Task: estimate the r²SCAN+rVV10 result for Pd cluster with 6 atoms on Ta(110) (lowest-energy geometry found, no chemical reaction with the support) (remark: this method missed its lab check).
Answer: binding energy per atom against isolated adatoms (positive if bound) 0.00 eV, energy to detach one atom as an isolated adatom -0.26 eV, binding energy per atom against free atoms (positive if bound) 5.46 eV, energy to split into adsorbed clusters of 4 and 2 atoms -0.19 eV and energy to split into adsorbed clusters of 3 and 3 atoms -0.17 eV

Q: What does r²SCAN+rVV10 give for a freestanding HfO2 thin film with (111) orientation and 5 cation layers derived from the R3 bulk structure (indexed on a 5.1 × 5.1 × 5.1 Å cell, 1×2 cell, with 1 × (O²⁻ added on the positive face and O²⁻ taken off on the negative face) per 88 Å² cell, faces named by its polarization as cut) (remark: not checked against measurements; the film left that phase as it relaxed, and what it became depends on the search; rough, as the bare film leaves this phase)?
A: The energy change from the bare film (per pair of charges put on the faces, negative if favorable) is -0.999 eV.

Q: What does RPBE//r²SCAN+rVV10 give for the reaction Si* + H(Me2amd)(g) → Si(Me2amd)* + H* (on O) (Me2amd = N,N'-dimethylacetamidinate) at a top Si atom (originally bonded to 4 O) on amorphous SiO2 at a free-OH density of 1.4 nm⁻² (1.45 nm² surface cell) (remark: not checked against measurements; a state may be metastable; one patch of a glass that a learned potential made; the site is in a strained three-membered ring; the surface is metastable, as it has a lower form)?
A: The reaction energy of the ligand's uptake is 0.17 eV.

Q: What does ωB97M-V//r²SCAN+rVV10 give for the reaction Zr* + 4 F* + 2 HCOOH(g) → Zr vacancy + ZrF2(HCOO)2(g) + 2 HF(g) at a top Zr atom (originally bonded to 6 F) on (100) face of β-ZrF4 (1.54 nm² surface cell) (remark: r2SCAN+rVV10 missed its lab check on which materials etch)?
A: The overall reaction energy per atom removed is 3.83 eV.